DFT results

| Compound | Symmetry | System | Functional | Result |
|---|---|---|---|---|
| Bi1 Pd4 Pt1 | #12 | - | r2SCAN meta-GGA | lattice constant a 4.944 Å; lattice constant b 8.585 Å; lattice constant c 4.903 Å; density 13.96 g/cm³; mean distance to the nearest neighbour 2.828 Å; β of the conventional cell 108.5 ° |
| BaSiTe3 | P-1 | - | DFT (PBEsol) | lattice constant a 5.678 Å; lattice constant b 7.778 Å; lattice constant c 8.022 Å; density 5.227 g/cm³; mean distance to the nearest neighbour 2.695 Å; mean distance from Si to its 4 nearest neighbours 2.520 Å |
| Ba2LaTaO6 | R-3 | Bi substituting for Ba, 1 in 6 | HSE06 hybrid DFT | lattice constant a 6.107 Å; lattice constant c 14.86 Å; mean distance from the doped site to its 3 nearest neighbours 2.379 Å; change in volume per atom -0.649 % |
| RuAl2 | I4/mmm | Mn substituting for Al, 1 in 32 | r2SCAN meta-GGA | lattice constant a 3.119 Å; lattice constant c 8.476 Å; mean distance from the doped site to its 14 nearest neighbours 2.802 Å; change in volume per atom 0.159 % |